DFT results

| Crystal | Symmetry | Functional | Result |
|---|---|---|---|
| Hf-V-Cr compound Hf₂VCr₃ | R3̄m | r²SCAN | number of 5d electrons per hafnium atom in filled states 3.1; Hf 5d-band center vs. EF (occupied states) -1.51 eV; number of 3d electrons per vanadium atom in filled states 3.9; V 3d-band center vs. EF (occupied states) -1.31 eV; number of 3d electrons per chromium atom in filled states 5.1; Cr 3d-band center vs. EF (occupied states) -1.60 eV |
| calcium manganese oxide CaMnO₂ | Pmmn | r²SCAN+U | number of 3d electrons per manganese atom in filled states 5.2; occupied Mn 3d band center relative to the valence band maximum -2.69 eV; number of 2p electrons per oxygen atom in filled states 5.3; occupied O 2p band center relative to the valence band maximum -3.03 eV |
| palladium gold boride Pd₃AuB | Amm2 | r²SCAN | number of 4d electrons per palladium atom in filled states 9.2; Pd 4d-band center vs. EF (occupied states) -3.11 eV; number of 5d electrons per gold atom in filled states 9.7; Au 5d-band center vs. EF (occupied states) -4.44 eV; number of 2p electrons per boron atom in filled states 2.3; B 2p-band center vs. EF (occupied states) -5.32 eV |
| C₈H₂ClIN₂S₂Se₂ | Pc | r²SCAN+rVV10 | number of 4p electrons per selenium atom in filled states 3.7; occupied Se 4p band center relative to the valence band maximum -4.23 eV; number of 3p electrons per sulfur atom in filled states 3.8; occupied S 3p band center relative to the valence band maximum -4.98 eV; number of 5p electrons per iodine atom in filled states 4.8; occupied I 5p band center relative to the valence band maximum -3.39 eV |
| magnesium cobalt manganese oxide MgCo₅MnO₁₂ | P1 | r²SCAN+U+rVV10 | number of 3d electrons per cobalt atom in filled states 7.0; occupied Co 3d band center relative to the valence band maximum -2.95 eV; number of 3d electrons per manganese atom in filled states 4.8; occupied Mn 3d band center relative to the valence band maximum -3.93 eV; number of 2p electrons per oxygen atom in filled states 4.9; occupied O 2p band center relative to the valence band maximum -3.26 eV |
| Er₂Mo₃O₁₀(SeO₃)₂·H₂O | P2₁/m | r²SCAN | number of 4p electrons per selenium atom in filled states 2.1; occupied Se 4p band center relative to the valence band maximum -4.96 eV; number of 2p electrons per oxygen atom in filled states 4.8; occupied O 2p band center relative to the valence band maximum -3.24 eV |
| calcium silver zinc fluoride CaAg₂ZnF₈ | P1̄ | r²SCAN | number of 4d electrons per silver atom in filled states 9.3; occupied Ag 4d band center relative to the valence band maximum -2.33 eV; number of 3d electrons per zinc atom in filled states 9.9; occupied Zn 3d band center relative to the valence band maximum -3.69 eV; number of 2p electrons per fluorine atom in filled states 5.7; occupied F 2p band center relative to the valence band maximum -3.19 eV |
| Ba2OBrF | P3m1 | r²SCAN+rVV10 | number of 2p electrons per fluorine atom in filled states 5.8; occupied F 2p band center relative to the valence band maximum -4.37 eV |
| C₉H₇NO | P2₁/c | r²SCAN+rVV10 | number of 2p electrons per carbon atom in filled states 2.8; occupied C 2p band center relative to the valence band maximum -5.01 eV; number of 1s electrons per hydrogen atom in filled states 0.7; occupied H 1s band center relative to the valence band maximum -6.26 eV; number of 2p electrons per oxygen atom in filled states 4.6; occupied O 2p band center relative to the valence band maximum -5.59 eV |
| Ti-Mo-Ga compound Ti₄MoGa₃ | I4/mmm | r²SCAN | number of 3d electrons per titanium atom in filled states 2.9; Ti 3d-band center vs. EF (occupied states) -1.98 eV; number of 4d electrons per molybdenum atom in filled states 5.4; Mo 4d-band center vs. EF (occupied states) -2.32 eV; number of 4s electrons per gallium atom in filled states 1.1; Ga 4s-band center vs. EF (occupied states) -7.38 eV |
| lanthanum cobalt iridium arsenide La₂Co₃IrAs₄ | P4̄m2 | r²SCAN | number of 5d electrons per lanthanum atom in filled states 2.3; number of 4f electrons per lanthanum atom in filled states 0.2; La 4f-band center vs. EF (occupied states) -1.88 eV; number of 3d electrons per cobalt atom in filled states 7.9; Co 3d-band center vs. EF (occupied states) -1.69 eV; number of 5d electrons per iridium atom in filled states 8.1 |
| ordered ScMg₀.₅Hg₀.₅ | Fm3̄m | r²SCAN | number of 3d electrons per scandium atom in filled states 2.1; Sc 3d-band center vs. EF (occupied states) -1.30 eV; number of 5d electrons per mercury atom in filled states 9.8; Hg 5d-band center vs. EF (occupied states) -7.59 eV |
| La-Nb-Al compound LaNb₂Al₄ | I4/mmm | r²SCAN | number of 5d electrons per lanthanum atom in filled states 2.4; La 5d-band center vs. EF (occupied states) -2.15 eV; number of 4f electrons per lanthanum atom in filled states 0.1; La 4f-band center vs. EF (occupied states) -1.51 eV; number of 4d electrons per niobium atom in filled states 4.4; Nb 4d-band center vs. EF (occupied states) -1.68 eV |
| Ti-Zn-In compound Ti₄Zn₂In₃ | C2/m | r²SCAN | number of 5p electrons per indium atom in filled states 2.7; In 5p-band center vs. EF (occupied states) -3.15 eV |
| silver mercury fluoride Ag₆HgF₁₂ | R3̄ | r²SCAN | number of 4d electrons per silver atom in filled states 9.5; Ag 4d-band center vs. EF (occupied states) -2.28 eV; number of 5d electrons per mercury atom in filled states 9.9; Hg 5d-band center vs. EF (occupied states) -4.80 eV; number of 2p electrons per fluorine atom in filled states 5.7; F 2p-band center vs. EF (occupied states) -3.94 eV |
| C19H16F4O | P-1 | r²SCAN+rVV10 | number of 2p electrons per carbon atom in filled states 2.7; occupied C 2p band center relative to the valence band maximum -5.13 eV; number of 1s electrons per hydrogen atom in filled states 0.7; occupied H 1s band center relative to the valence band maximum -5.26 eV; number of 2p electrons per oxygen atom in filled states 4.1; occupied O 2p band center relative to the valence band maximum -5.09 eV |
| thallium thorium bromide TlThBr₅ | Immm | r²SCAN+rVV10 | number of 4p electrons per bromine atom in filled states 5.3; occupied Br 4p band center relative to the valence band maximum -1.42 eV |
| yttrium ruthenium iridium germanide Y₂RuIrGe₂ | Pmc2₁ | r²SCAN | number of 4s electrons per germanium atom in filled states 1.3; Ge 4s-band center vs. EF (occupied states) -9.28 eV; number of 4p electrons per germanium atom in filled states 2.9; Ge 4p-band center vs. EF (occupied states) -3.34 eV |
| TiMn2AlC2 | P63/mmc | r²SCAN | number of 2p electrons per carbon atom in filled states 3.3; C 2p-band center vs. EF (occupied states) -4.55 eV |
| Mg-In-Ga compound Mg₅In₄Ga₂ | Pbam | r²SCAN | number of 5s electrons per indium atom in filled states 1.3; In 5s-band center vs. EF (occupied states) -5.52 eV; number of 5p electrons per indium atom in filled states 2.6; In 5p-band center vs. EF (occupied states) -3.12 eV; number of 4s electrons per gallium atom in filled states 1.4; Ga 4s-band center vs. EF (occupied states) -6.41 eV |
| francium gold arsenide FrAu₂As | Cmcm | r²SCAN+rVV10 | number of 5d electrons per gold atom in filled states 9.7; occupied Au 5d band center relative to the valence band maximum -3.61 eV; number of 4s electrons per arsenic atom in filled states 1.7; occupied As 4s band center relative to the valence band maximum -11.06 eV; number of 4p electrons per arsenic atom in filled states 4.1; occupied As 4p band center relative to the valence band maximum -2.81 eV |
| C3H9ClOPdS | P21/c | r²SCAN+rVV10 | number of 4d electrons per palladium atom in filled states 9.0; occupied Pd 4d band center relative to the valence band maximum -1.60 eV; number of 1s electrons per hydrogen atom in filled states 0.7; occupied H 1s band center relative to the valence band maximum -5.84 eV; number of 2p electrons per carbon atom in filled states 3.4; occupied C 2p band center relative to the valence band maximum -4.74 eV |
| AlSiO₃(OH) | P2₁/c | r²SCAN | number of 3p electrons per aluminum atom in filled states 0.7; occupied Al 3p band center relative to the valence band maximum -4.33 eV; number of 1s electrons per hydrogen atom in filled states 0.4; occupied H 1s band center relative to the valence band maximum -6.28 eV; number of 3p electrons per silicon atom in filled states 0.9; occupied Si 3p band center relative to the valence band maximum -5.12 eV |
| Zr-Ir-Ga compound Zr₂Ir₂Ga | C2/c | r²SCAN | number of 4d electrons per zirconium atom in filled states 2.9; Zr 4d-band center vs. EF (occupied states) -2.51 eV; number of 5d electrons per iridium atom in filled states 8.0; Ir 5d-band center vs. EF (occupied states) -3.02 eV; number of 4s electrons per gallium atom in filled states 1.2; Ga 4s-band center vs. EF (occupied states) -7.32 eV |
| C₇H₁₆N₂O₉ | P2₁2₁2 | r²SCAN+rVV10 | number of 2p electrons per nitrogen atom in filled states 4.0; occupied N 2p band center relative to the valence band maximum -6.86 eV |
| Sr4TeSe3 | P2/c | r²SCAN+rVV10 | number of 5s electrons per tellurium atom in filled states 1.8; occupied Te 5s band center relative to the valence band maximum -9.52 eV; number of 5p electrons per tellurium atom in filled states 5.5; occupied Te 5p band center relative to the valence band maximum -1.06 eV; number of 4p electrons per selenium atom in filled states 5.5; occupied Se 4p band center relative to the valence band maximum -1.42 eV |
| K₃SiTe₃ | C2/m | r²SCAN+rVV10 | number of 3p electrons per potassium atom in filled states 6.0; occupied K 3p band center relative to the valence band maximum -13.84 eV; number of 3p electrons per silicon atom in filled states 2.5; number of 5s electrons per tellurium atom in filled states 1.8; occupied Te 5s band center relative to the valence band maximum -10.06 eV; number of 5p electrons per tellurium atom in filled states 4.9 |
| C₁₁H₉F₃N₂O₃ | P1̄ | r²SCAN+rVV10 | number of 2p electrons per carbon atom in filled states 2.6; occupied C 2p band center relative to the valence band maximum -4.77 eV; number of 1s electrons per hydrogen atom in filled states 0.7; occupied H 1s band center relative to the valence band maximum -5.04 eV; number of 2p electrons per oxygen atom in filled states 4.4; occupied O 2p band center relative to the valence band maximum -3.58 eV |
| hafnium tin germanide Hf₅SnGe₂ | I4/mcm | r²SCAN | number of 5d electrons per hafnium atom in filled states 3.1; Hf 5d-band center vs. EF (occupied states) -1.84 eV; number of 5s electrons per tin atom in filled states 1.2; Sn 5s-band center vs. EF (occupied states) -8.24 eV; number of 5p electrons per tin atom in filled states 3.1; Sn 5p-band center vs. EF (occupied states) -2.94 eV |
| Sc-Au-Sn compound ScAu₂Sn | Fm3̄m | r²SCAN | number of 3d electrons per scandium atom in filled states 1.9; Sc 3d-band center vs. EF (occupied states) -2.74 eV; number of 5d electrons per gold atom in filled states 9.6; Au 5d-band center vs. EF (occupied states) -5.29 eV; number of 5s electrons per tin atom in filled states 1.6; Sn 5s-band center vs. EF (occupied states) -7.90 eV |
| titanium nitride Ti₅N₂ | C2/c | r²SCAN | number of 3d electrons per titanium atom in filled states 2.8; Ti 3d-band center vs. EF (occupied states) -1.69 eV; number of 2p electrons per nitrogen atom in filled states 4.2; N 2p-band center vs. EF (occupied states) -5.18 eV |
| Ba-Ni-Pt compound Ba₆NiPt₂ | C2/m | r²SCAN+rVV10 | number of 5p electrons per barium atom in filled states 6.0; Ba 5p-band center vs. EF (occupied states) -14.12 eV; number of 3d electrons per nickel atom in filled states 9.2; Ni 3d-band center vs. EF (occupied states) -1.32 eV; number of 5d electrons per platinum atom in filled states 9.5; Pt 5d-band center vs. EF (occupied states) -3.01 eV |